Calculated properties

Task: estimate the PET-MAD-S 1.6 (machine-learned potential) result for Pb2SeS3 (space group Fmm2) (remark: doubtful: the cell and its end members may not have kept one structure).
Answer: formation energy referenced to the I4/mcm phases of PbSe2 and PbS2 14.27 meV atom⁻¹

Q: What does LDA give for PbSeS (space group Ima2) (remark: doubtful: it includes the strain energy of another functional's geometry)?
A: The formation energy referenced to the I4/mcm phases of PbSe2 and PbS2 is 14.47 meV atom⁻¹.

Q: What does LDA give for Pb2Se3S (space group Fmm2) (remark: doubtful: the cell and its end members may not have kept one structure)?
A: The formation energy referenced to the I4/mcm phases of PbSe2 and PbS2 is 15.88 meV atom⁻¹.